Simulation summary

With r2SCAN+U, we obtain for LiMn₃O₈Zn₂ (C2/m, No. 12) a nearest neighbours (Mn–O) of 1.90 Å, a nearest neighbours (Zn–O) of 1.94 Å and a nearest neighbours (Li–O) of 2.01 Å.
With r²SCAN, we obtain for LaYRhPt (Amm2) a nearest neighbours (La–Rh) of 2.71 Å, a nearest neighbours (Rh–Pt) of 2.92 Å and a nearest neighbours (Y–Rh) of 2.99 Å.